Simulation summary

Q: What does r²SCAN+U shifted to the HSE06 gap give for Cd2Mn3O8 (C2/m)?
A: The direct absorption onset at α = 1 μm⁻¹ is 3.22 eV, the theoretical absorption onset energy minus bandgap is 0.21 eV, the direct absorption onset at α = 10 μm⁻¹ is 3.63 eV, the linear absorption coefficient (direct transitions, 589 nm) is 0.00 per μm and the ideal PCE at 0.5 μm absorber thickness (direct transitions only) is 2.7 %.

Task: estimate the r²SCAN shifted to the HSE06 gap result for BiO6SbSn (P312).
Answer: direct absorption onset at α = 1 μm⁻¹ 3.91 eV, theoretical absorption onset energy minus bandgap 0.46 eV, direct absorption onset at α = 10 μm⁻¹ 4.45 eV, linear absorption coefficient (direct transitions, 589 nm) 0.00 per μm and ideal PCE at 0.5 μm absorber thickness (direct transitions only) 0.1 %

Task: estimate the r²SCAN shifted to the HSE06 gap result for Na2WTe4O12 (C2/c).
Answer: direct absorption onset at α = 1 μm⁻¹ 4.32 eV, theoretical absorption onset energy minus bandgap 0.08 eV, direct absorption onset at α = 10 μm⁻¹ 4.54 eV, linear absorption coefficient (direct transitions, 589 nm) 0.00 per μm and ideal PCE at 0.5 μm absorber thickness (direct transitions only) 0.0 %

Task: estimate the r²SCAN shifted to the HSE06 gap + spin-orbit coupling result for Li2TlAsBr6 (R-3).
Answer: direct absorption onset at α = 1 μm⁻¹ 2.82 eV, theoretical absorption onset energy minus bandgap 0.08 eV, direct absorption onset at α = 10 μm⁻¹ 3.30 eV, linear absorption coefficient (direct transitions, 589 nm) 0.00 per μm and ideal PCE at 0.5 μm absorber thickness (direct transitions only) 6.7 %

Q: What does r²SCAN shifted to the HSE06 gap give for GdGe2O7Sc (C2)?
A: The direct absorption onset at α = 1 μm⁻¹ is 5.93 eV, the theoretical absorption onset energy minus bandgap is 0.15 eV, the direct absorption onset at α = 10 μm⁻¹ is 6.59 eV, the linear absorption coefficient (direct transitions, 589 nm) is 0.00 per μm and the ideal PCE at 0.5 μm absorber thickness (direct transitions only) is 0.0 %.

Task: estimate the r²SCAN+rVV10 shifted to the HSE06 gap result for Sb2OF8 (C2/m).
Answer: direct absorption onset at α = 1 μm⁻¹ 4.33 eV, theoretical absorption onset energy minus bandgap 0.03 eV, direct absorption onset at α = 10 μm⁻¹ 6.59 eV, linear absorption coefficient (direct transitions, 589 nm) 0.00 per μm and ideal PCE at 0.5 μm absorber thickness (direct transitions only) 0.0 %

Task: estimate the r²SCAN shifted to the HSE06 gap result for KLuO2 (R-3m).
Answer: direct absorption onset at α = 1 μm⁻¹ 5.49 eV, theoretical absorption onset energy minus bandgap 0.04 eV, direct absorption onset at α = 10 μm⁻¹ 5.89 eV, linear absorption coefficient (direct transitions, 589 nm) 0.00 per μm and ideal PCE at 0.5 μm absorber thickness (direct transitions only) 0.0 %

Task: estimate the r²SCAN+rVV10 shifted to the HSE06 gap result for C2H6ClNO4S2 (P21/c).
Answer: direct absorption onset at α = 1 μm⁻¹ 5.47 eV, theoretical absorption onset energy minus bandgap 0.05 eV, direct absorption onset at α = 10 μm⁻¹ 6.98 eV, linear absorption coefficient (direct transitions, 589 nm) 0.00 per μm and ideal PCE at 0.5 μm absorber thickness (direct transitions only) 0.0 %